DFT results

Within r²SCAN-D4//ωB97X-D3(BJ), the gas-phase dissociation Ru(C6H6)(C4H6) → Ru(C6H6) + 1,3-C4H6 (ligand: butadiene) (remark: not checked against measurements) is found to have a BDE at 0 K of 3.64 eV.
the gas-phase dissociation BMe(OMe)2 → B(OMe)2 + CH3 was studied in PBE0-D3(BJ)//ωB97X-D3(BJ) (remark: not checked against measurements), where its BDE at 0 K equals 4.37 eV.
Within ωB97M-V//ωB97X-D3(BJ), the gas-phase dissociation BH2(OiPr) → BH(OiPr) + H (remark: not checked against measurements) is found to have a BDE at 0 K of 4.46 eV.
Within B2GP-PLYP-D3(BJ)//ωB97X-D3(BJ), In(SH)(g) dissociating to In(g) and SH(g) (remark: not checked against measurements) is found to have a BDE at 0 K of 3.23 eV.
Within PBE0-D3(BJ)//ωB97X-D3(BJ), O atom loss from gaseous YOF to form YF (remark: not checked against measurements) is found to have a BDE at 0 K of 6.23 eV.
the gas-phase dissociation MgCl(NHtBu) → Mg(NHtBu) + Cl was studied in r²SCAN-D4//ωB97X-D3(BJ) (remark: not checked against measurements), where its BDE at 0 K equals 4.82 eV.
Within ωB97M-V//ωB97X-D3(BJ), the gas-phase dissociation TiF4(OH2) → TiF3(OH2) + F (remark: not checked against measurements) is found to have a BDE at 0 K of 5.31 eV.
Within B2GP-PLYP-D3(BJ)//ωB97X-D3(BJ), the gas-phase dissociation nBuOH → CH3CH2CH2CH2O + H (parent molecule: 1-butanol) (remark: not checked against measurements) is found to have a BDE at 0 K of 4.31 eV.
Within PBE0-D3(BJ)//ωB97X-D3(BJ), the reaction WF4(OH)(g) → WF4(g) + OH(g) (remark: not checked against measurements) is found to have a BDE at 0 K of 4.04 eV.
the gas-phase dissociation WF5(OEt) → WF5 + OEt was studied in ωB97M-V//ωB97X-D3(BJ) (remark: not checked against measurements; a structure keeps a stray imaginary mode), where its BDE at 0 K equals 3.72 eV.
Within B2GP-PLYP-D3(BJ)//ωB97X-D3(BJ), the gas-phase dissociation InMeBr → InMe + Br (remark: not checked against measurements) is found to have a BDE at 0 K of 2.25 eV.
Within ωB97M-V//ωB97X-D3(BJ), the reaction Si(GeH3)Cl3(g) → SiCl3(g) + GeH3(g) (remark: not checked against measurements) is found to have a BDE at 0 K of 3.17 eV.
Within PBE0-D3(BJ)//ωB97X-D3(BJ), the gas-phase dissociation RhF(CO)2 → Rh(CO)2 + F (remark: not checked against measurements) is found to have a BDE at 0 K of 4.30 eV.
Within ωB97M-V//ωB97X-D3(BJ), the gas-phase dissociation PhNHMe → C7H8N (SMILES C[N]c1ccccc1) + H (parent molecule: N-methylaniline) (remark: not checked against measurements) is found to have a BDE at 0 K of 3.77 eV.
Within ωB97M-V//ωB97X-D3(BJ), the gas-phase dissociation Mo(NtBu)Me2 → Mo(NtBu)Me + CH3 (remark: not checked against measurements) is found to have a BDE at 0 K of 2.66 eV.
the reaction HC3N(g) → C2H(g) + CN(g) (parent molecule: cyanoacetylene) was studied in ωB97M-V//ωB97X-D3(BJ) (remark: not checked against measurements; unsure, as CCSD(T) disagrees), where its BDE at 0 K equals 6.90 eV.
Within ωB97M-V//ωB97X-D3(BJ), the gas-phase dissociation GaMe2(GeH3) → GaMe2 + GeH3 (remark: not checked against measurements) is found to have a BDE at 0 K of 2.85 eV.
the gas-phase dissociation TeMe(SMe) → TeMe + SMe was studied in ωB97M-V//ωB97X-D3(BJ) (remark: not checked against measurements), where its BDE at 0 K equals 2.09 eV.
the gas-phase dissociation HBr → Br + H was studied in ωB97M-V//ωB97X-D3(BJ) (remark: not checked against measurements), where its BDE at 0 K equals 3.62 eV.
Br atom loss from gaseous NF2Br to form NF2 was studied in PBE0-D3(BJ)//ωB97X-D3(BJ) (remark: not checked against measurements), where its BDE at 0 K equals 0.95 eV.
Within r²SCAN-D4//ωB97X-D3(BJ), the gas-phase dissociation MoO2Cl(OEt) → MoOCl(OEt) + O (remark: not checked against measurements) is found to have a BDE at 0 K of 6.64 eV.
Within r²SCAN-D4//ωB97X-D3(BJ), the gas-phase dissociation TiCl(NH3) → TiCl + NH3 (remark: not checked against measurements; a ground state's spin is unsure) is found to have a BDE at 0 K of 1.13 eV.
Within PBE0-D3(BJ)//ωB97X-D3(BJ), the reaction MnCl(CO)(g) → MnCl(g) + CO(g) (remark: not checked against measurements) is found to have a BDE at 0 K of 0.74 eV.
the gas-phase dissociation Ni(OH)2 → Ni(OH) + OH was studied in PBE0-D3(BJ)//ωB97X-D3(BJ) (remark: not checked against measurements), where its BDE at 0 K equals 4.03 eV.